Calculated properties

r2SCAN+rVV10 gives SrAuAs in P6_3/mmc an elongation of the equilibrium shape of 1, a flatness of the equilibrium shape of 1.094, a share of the equilibrium shape on its main form of face of 40 %, a mean surface energy of the equilibrium shape of 0.91 J/m², a formation energy of a 5 nm particle of -0.880 eV per atom and a sphericity of the equilibrium shape of 0.95.

r²SCAN gives Mg32CrPt16Sn15 in Fmm2 a largest atomic moment of 3.65 μB, a magnetisation of 0.04 T, a size of the spin polarisation at Fermi level of 1 % and a lead of parallel spins over the best other order of 4 meV per magnetic atom.

B3LYP predicts that Y4ScIn3(AsO4)8 in I-42m has a calculated band gap of 4.76 eV.

HSE06 predicts that KNaZnAs2O7 in P2_1/c has a calculated band gap of 5.06 eV.